First-principles data

With G0W0@ωB97X-D3(BJ)//ωB97X-D3(BJ), we obtain for gaseous CF2=C=CF2 (name: tetrafluoroallene) (remark: not checked against measurements) a vertical ionization energy from occupied level 12 (counted from the HOMO, degenerate levels as one) of 40.5 eV.